Crystal, Symmetry, Case, Functional, Remark, Result
"gallium zinc oxide (amorphous, 1 Ga per 5 Zn)", -, "O atom (bonded to 3 Zn; 3.52 Å from the defect) at an O vacancy holding two H (charge +2; as one H on metal and a hydroxyl; the missing O was bonded to 4 Zn; nearest metals Zn at 1.9 Å, Zn at 1.9 Å, Zn at 2.3 Å, Zn at 2.9 Å and Zn at 3.1 Å)", LAK on r²SCAN geometries, such values missed their lab check; a learned potential made the glass, nuclear quadrupole coupling constant C_Q of ¹⁷O 3.81 MHz
"SiH3CH3/NiSi(111) (Ni/Si termination, acac precoverage 1.9 × 10¹⁴ cm⁻²)", -, "1.54 nm² cell, acac: acetylacetonate", rev-vdW-DF2, this method missed its lab check on clean surfaces, binding energy to the surface (negative if bound) -0.40 eV
monoclinic ZrO2, P21/c, "Be on Zr's site, charge -1, spin 1/2, about C1 symmetry, nucleus: Zr with 7 O at 2.05 to 2.21 Å, 2.2 Å from the atom with the most spin", DD-PBE0 on HSE06 geometries, this charge is never the stable one; the isotropic part lacks core polarization, "b(⁹¹Zr) (axial hf coupling, A∥ = a + 2b) -0.83 MHz"
near-surface diffusion of H deeper into Co/Si-terminated CoSi2(110), -, "the most weakly bound atom of an adsorbed layer of 9.9 H atoms/nm² (8 per cell), with the others left on the surface, from its most stable site on the surface to that up to 2.15 Å deep, no tunneling", RPBE + harmonic transition-state theory on rescaled rev-vdW-DF2 geometries and vibrations, "not checked against measurements; metastable, as a structure with another adatom moved lies lower; rough, as the saddle is mainly a motion of other atoms; the saddle leads to a state with another adatom moved", lg(k/s⁻¹) at 200 °C -0.4; lg(k/s⁻¹) at 300 °C 2.0; lg(k/s⁻¹) at 400 °C 3.7
Ar impurity at the coincidence-matched Cu(111)/Ta(110) (bcc) heterointerface, -, "one solute atom per 0.78 nm², matched at 14:10 surface cells, rotated by 10.2°, Ta strained by 3.1% and -2.7%", DFT-r2SCAN, "this method missed its lab check; an idealized interface, with no sites tried inside the Ta; the conductor would break within itself first", "change in ideal work of separation per segregant atom, Rice-Wang thermodynamic model, segregant on the Ta fracture surface (negative if embrittling) -5.46 eV; segregation-induced change in ideal work of fracture per unit area, solute ending up on the Ta fracture surface -1.13 J/m^2"
polar orthorhombic (Pca21) ZrO2 with La on 6.25% of the cation sites and Ta on 6.25% of the cation sites, -, "(001) film at -2% biaxial strain, one quasi-random Zr28La2Ta2O64 cell, uniform polarization reversal through the tetragonal structure", DFT (LDA), not checked against measurements, "activation barrier for ferroelectric switching 20.9 meV per formula unit; energy of the switched state referenced to the as-built state, dopants staying on the same sites -7.2 meV per formula unit; switched charge density along c divided by two (P_s) 57.7 μC/cm²"
amorphous In-Ga-Zn-O (In:Ga:Zn = 3:2:1), -, "O atom (bonded to 2 In and 1 Zn; 2.81 Å from the defect) at an O vacancy with one H 3.5 Å away (charge -1; as H on metal; the missing O was bonded to 1 Ga and 3 Zn; the metals nearest to the vacant site are Zn at 1.5 Å, Ga at 1.7 Å, Zn at 2.0 Å, In at 3.3 Å and Ga at 3.5 Å)", DFT-r2SCAN, "not checked against measurements; a learned potential made the glass; metals trap two of the electrons, and in HSE06 such forms are almost never as stable as charge +1; without the cell's charged background, about 0.2 eV higher per unit of positive charge; with the core hole its sign may differ", O 1s XPS binding energy shift (initial-state approximation) referenced to the mean of all O sites in the defect-free film -0.54 eV; defect-induced initial-state shift in the O 1s binding energy of the same atom 0.27 eV
N_O near the a-Al2O3/a-InGaZn4O7 interface, -, "2.3 Å into the amorphous Al2O3 from interface 1, at a site bonded to 4 Al", DFT-HSE06, one site in one model; this method missed its lab check, "isotropic N-14 hyperfine coupling constant of the atom with the largest spin density, charge state +4 42.5 MHz"
α-cristobalite SiO2(101) with 4.9 single silanols per nm², -, "band of the O-H stretch of OH bonded to Hf (the highest in wavenumber of 3 such; one mode per cell) at the reacting site before the step Hf-O-H* + ZnEt2 → Hf-O-ZnEt* + C2H6 (earlier: HfCl4 binds at O-H and loses Cl as HCl, then H2O replaces the grafted group's Cl with OH, releasing HCl (three times)), 1.6 nm² cell", r²SCAN+rVV10, not checked against measurements, surface-normal component of the infrared intensity per cell 100 km/mol
O_i in a-In-Ga-Zn-O (In:Ga:Zn = 2:1:1), -, "at a site where it rests at charge 0 as a peroxide ion, with O bonded to Ga at 2.01 Å, In at 2.18 Å, and O bonded to In at 2.20 Å, In at 2.21 Å, In at 2.60 Å", HSE06 (relaxed in HSE06), "a learned potential made the glass; not checked against measurements, and a related check on crystals missed; the RPA puts such levels lower in energy; one site in one model; includes a lasting rearrangement of the glass", transition level ε(0/2-) measured down from the CBM 0.85 eV
clean Rh(111), -, "C atom (bonded to 3 H and C; one of 3 alike) of intact adsorbed dicobalt hexacarbonyl tert-butylacetylene, coverage 1.01 per nm²", r²SCAN+rVV10, "partly dissociated, with a bond stretched by over 18%; at best metastable, as a reacted form is lower", C-H bond distance 1.09 angstrom; bonded C–C distance 1.54 angstrom; height h above the top non-H atom of the adsorbate-free slab 4.1 angstrom
"bare Ge(100), with buckled dimers (p(2×2))", -, "reaction ZrCl4 → ZrCl3* + Cl* (dissociative adsorption), 1.28 nm² cell", r²SCAN+rVV10, this method missed its lab check on barriers, activation barrier relative to the adsorbed state 0.18 eV; TS energy vs. separated reactants -1.00 eV; reverse reaction barrier 0.01 eV
"gallium zinc oxide (amorphous, 2 Ga per 1 Zn)", -, "Ga atom (neighbours O at 1.86, 1.90, 1.95 and 2.27 Å; H at 1.55 Å; nearest metal Ga at 2.86 Å; 1.55 Å from the defect) at an O vacancy holding one H (charge +1; as H on metal; the missing O was bonded to 2 Ga and 1 Zn; nearest metals Ga at 1.7 Å, Zn at 3.0 Å, Ga at 3.0 Å, Ga at 3.2 Å and Ga at 3.5 Å)", r²SCAN ΔSCF, "not checked against measurements; a learned potential made the glass; includes a lasting rearrangement of the glass; without the cell's charged background, about 0.2 eV higher per unit of positive charge", Ga 2p core-level shift (CLS) from the mean Ga binding energy in the pristine film -0.21 eV
sapphire (aluminium oxide), -, "missing Al atom next to an Y substitutional on Al, charge 0, spin 1/2, about C1 symmetry, nucleus: O with 3 Al at 1.77 to 1.83 Å, 2.7 Å from the atom with the most spin", PBEsol on HSE06 geometries, "a lower, rearranged state exists", isotropic hyperfine interaction with the oxygen-17 nucleus -2.23 MHz; anisotropic ¹⁷O hyperfine coupling constant b (A∥ = a + 2b) -5.00 MHz; ¹⁷O quadrupolar coupling constant C_Q 3.24 MHz; spin density integrated over the atom's Voronoi cell 0.050 electrons
bare wurtzite ZnO(10-10), -, "F atom (in ClF2; bonded to Cl, and to Zn of the surface) of reacted ClF3 (split into ClF2 (on O and Zn) and F (on Zn)), coverage 0.75 per nm²", r²SCAN ΔSCF on r²SCAN+rVV10 geometries, "its lab check passed, but had no case like this; other products may be lower; less sure, as electrons probably drifted into a level that the hole pulls down", "E_B(F 1s) (adsorbate-free surface E_vac = 0, calibrated to one experimental line) 689.83 eV"
CH3OH* → CH2OH* + H* step on an Ru(0001) slab with 1.9 chd per nm² already adsorbed, -, "1.59 nm² cell, chd: 1,3-cyclohexadiene", rev-vdW-DF2, this method missed its lab check on clean surfaces' barriers; the clean surface's cell may differ in width, "TS energy shift, covered minus clean surface, gas-referenced 0.26 eV"
ordered Hf0.5Zr0.5O2, "Pc, no. 7", "Co substitutional on Hf, polar orthorhombic phase, Hf and Zr in alternate (001) planes, charge +1, spin 1, about C1 symmetry", PBEsol on HSE06 geometries, "a lower, rearranged state exists; the ground state is unsure; another electronic state than HSE06's", total cobalt spin population 1.00 electrons; total hafnium spin population -0.01 electrons; total oxygen spin population 1.00 electrons; total zirconium spin population 0.00 electrons
"shorted FeCAP made of (001)-oriented Pca21 HfO2 and (111)-oriented, carbon-terminated TiC electrodes", -, "8 cation planes thick, rock-salt TiC strained to fit the film, single domain, polarization counted from cubic fluorite", r²SCAN+rVV10, the same calculation in HSE06 missed its lab check; an electrode reconstructed; an interface reacted, electron barrier height for polarization directed away from the interface 1.80 eV; electron barrier Φ_e at the interface with positive bound polarization charge 2.99 eV; p-type SBH (polarization away from the interface) 3.27 eV; hole SBH at the interface on the head side of the polarization vector 2.08 eV
reaction Hf(Cp)* + H* → Hf* + CpH* on Hf/N-terminated HfN(100), -, -, r²SCAN+rVV10//rev-vdW-DF2, "the same calculation in rev-vdW-DF2 missed its lab check; a lower minimum lies just before the saddle; only an estimate, as no saddle converged", barrier height from the separately adsorbed reactants 2.62 eV
Si22C22O33H66 model of organosilicate glass (SiCOH) with a methyl-to-silicon ratio of 1, -, "one Cl2 molecule, at one cell's bottleneck, centred 1.09 Å from the nearest atom of the undisturbed glass, closest contact Cl to H 2.66 Å", r²SCAN+rVV10, "not checked against measurements; the glass is a bond-switching model; for the intact gas, which may also react with the glass; a lower path may be missing", "permeation energy barrier ΔE_perm (top of the easiest pathway through the glass, with the free gas as zero) 0.96 eV; activation energy for diffusion, from the most stable site to the top of the easiest path through the glass 1.34 eV; permeation-barrier zero-point correction ΔE_ZPE 0.03 eV"
rhodium aluminide, "Pm-3m, no. 221", "vacancy-mediated Re diffusion, on Al's site, paired with a vacancy of Al", DFT-r2SCAN, -, net Bader charge of the Re atom in the transition state 0.46 e; Re magnetic moment at the saddle point 1.89 Bohr magnetons; saddle-point relaxation volume 7.0 Å3; shortest Re–Rh separation in the transition-state geometry 2.30 angstrom
InGaZnO4 in the amorphous state, -, "O atom (bonded to 1 In, 1 Ga and 1 Zn; 3.81 Å from the defect) at an O vacancy with one H 2.7 Å away (charge -1; as H on metal; the missing O was bonded to 1 In and 3 Zn; the metals nearest to the vacant site are In at 1.4 Å, Zn at 2.2 Å, Zn at 2.4 Å, Zn at 3.0 Å and In at 3.2 Å)", LAK on r²SCAN geometries, "such values missed their lab check; a learned potential made the glass; metals trap two of the electrons, and in HSE06 such forms are almost never as stable as charge +1; includes a lasting rearrangement of the glass; the sign means little, as η is near 1", nuclear quadrupole coupling constant C_Q of ¹⁷O -3.87 MHz
"indium zinc oxide (amorphous, 1 In per 5 Zn)", -, "O atom (bonded to 2 In and 2 Zn; 2.76 Å from the defect) at interstitial H (charge -1; as a hydroxyl; nearest metals Zn at 2.4 Å, Zn at 2.4 Å, Zn at 2.6 Å, Zn at 2.8 Å and In at 2.9 Å)", HSE06 on r²SCAN geometries, "such values missed their lab check; a learned potential made the glass; it may ionize in a larger cell; metals trap two of the electrons, and in HSE06 such forms are almost never as stable as charge +1", nuclear quadrupole coupling constant C_Q of ¹⁷O -1.54 MHz
hafnium orthosilicate, "I41/amd, no. 141", "missing Hf atom next to a Ti substitutional on Hf, charge -1, spin 1/2, about C1 symmetry, nucleus: Si with 4 O at 1.63 Å, 3.41 Å from the atom with the most spin", DD-PBE0 on HSE06 geometries, this charge is never the stable one, spin density integrated over the atom's Voronoi cell -0.001 electrons
zincblende Si0.5Ge0.5, -, "Pd substitutional on Si, an ordered alloy, charge -1, spin 1/2, about C1 symmetry, nucleus: Ge with 4 Si at 2.40 to 2.41 Å, 6.13 Å from the atom with the most spin", r²SCAN on HSE06 geometries, "not the lowest state that a search found; the ground state is unsure; sensitive to the k-mesh; rough, as it's sensitive to the k-mesh; the isotropic part lacks core polarization", a_iso(⁷³Ge) -14.0 MHz; anisotropic ⁷³Ge hyperfine coupling constant b (A∥ = a + 2b) -1.70 MHz
"cadmium-doped γ-InSe, R3m, with Cd substituting for 3.12% of the In atoms (5.3×10²⁰ /cm³)", -, "bulk layered crystal, periodic array of neutral dopants, site beside 3 Se and 1 In (in its layer's lower half, along z), at the undoped r2SCAN+rVV10 lattice, site symmetry 3m, no spin-orbit coupling", TASK on r²SCAN+rVV10 geometries, "the same calculation in HSE06 missed its lab check; another form is close in energy, and other methods may prefer it", "shift of the absorption onset to higher energy on adding as many holes to the rigid bands of the undoped host 0.607 eV; optical effective mass m*_opt (undoped host, rigid bands, same hole concentration) 0.579 m0; unscreened plasma frequency ħω_p (rigid-band model of the undoped host, same hole density) 1.12 eV"
gaseous SiMe3(OiPr), -, name: isopropoxytrimethylsilane, binary-encounter-Bethe (BEB) theory on G0W0 levels//ωB97X-D3(BJ), not checked against measurements, total electron-impact ionization cross section at 10 eV 0.00528 Å²; total electron-impact ionization cross section at 12 eV 0.461 Å²; total electron-impact ionization cross section at 15 eV 2.44 Å²; total electron-impact ionization cross section at 20 eV 7.88 Å²; total electron-impact ionization cross section at 30 eV 15.7 Å²; total electron-impact ionization cross section at 50 eV 22.0 Å²
clean Mo(110), -, "surface Mo atom (bonded to 10 Mo, and to N of the adsorbate; 0.1 Å above the adsorbate-free surface's top heavy atom) beside intact adsorbed SiH3(NMe2), coverage 0.89 per nm²", PBEsol ΔSCF on r²SCAN+rVV10 geometries, "its lab check passed, but had no case like this; at best metastable, as a reacted form is lower", "binding energy of the Mo 3d5/2 photoemission line (zero at the Fermi level, calibrated using one measured line) 227.83 eV; Mo 3d5/2 core-level shift with respect to the substrate line -0.07 eV"
α-quartz GeO2, P3121, "interstitial Pd, in the growth that favours it most, with chemical potentials relative to the elements of 0 eV for Pd", r²SCAN with HSE06 band edges, a lower state may be missing; not checked against measurements, formation energy at the VBM for charge state +1 -1.00 eV; formation energy at the VBM for charge state 0 2.81 eV; formation energy at the VBM for charge state -1 7.85 eV; formation energy at the VBM for charge state -2 13.09 eV; defect formation energy E^f for a mid-gap Fermi level 1.74 eV
TS1 for Zr–O cleavage by H3PO4 in the ZrO2 cluster model Zr(OH)F2-OZr(OH)3 in aqueous solution, -, "3 further explicit waters, etchant at 1 mol/L, a path on which the metal first binds the new group; at this point: Zr-O forms", ωB97M-V/SMD//B3LYP-D4, -, WBI(Zr–O_leaving) 0.93; q_IAO(central Zr) 1.86 e; IAO-derived partial atomic charge on the O being displaced -0.81 e; Zr-O Wiberg bond order (forming bond) 0.05
"(001)-oriented silicon (2×1 surface, bare apart from the active site)", -, "band of the Si-H stretch of SiH bonded to three Si (one mode per cell) at the reacting site after the step SiH2* → SiH* + H* (bridging neighbouring atoms of two dimers in one row (Si and Ge)), 2.4 nm² cell", r²SCAN+rVV10, not checked against measurements; the product may have lower forms, surface-normal component of the infrared intensity per cell 9.7 km/mol
monoclinic hafnium dioxide, -, "N in an interstitial position next to a Ti substitutional on Hf, net spin 1 μB at charge +2 and 0 μB at charge +1", DD-r²SCAN, a lower electronic state was found; such values missed their lab check, "E_em for electron capture at q = +2 (vertical, if radiative) 1.83 eV; vertical defect-to-conduction-band transition energy, initial charge +1 6.10 eV"